Computed values

| crystal | system | method | remark | result |
|---|---|---|---|---|
| OH adlayer on the Si/Ti-terminated Ti5Si3(0001) surface | cell cross-section 1.44 nm^2 | optB88-vdW//rev-vdW-DF2 | not checked against measurements; the surface itself rearranges; its magnetic state may differ from rev-vdW-DF2's | average formation energy per adsorbate at a coverage of 8.3 nm⁻², relative to gas-phase H2O and H2 -1.42 eV; average formation energy per adsorbate at a coverage of 12.5 nm⁻², relative to gas-phase H2O and H2 -1.20 eV |
| CH3O adlayer on the Rh(211) surface | cell cross-section 1.07 nm^2 | RPBE//rev-vdW-DF2 | the surface itself rearranges; lies above a mixture of thinner and denser layers in rev-vdW-DF2 | mean formation energy per adsorbate at 11.2 per nm², referenced to CH4(g), H2O(g) and H2(g) 2.44 eV |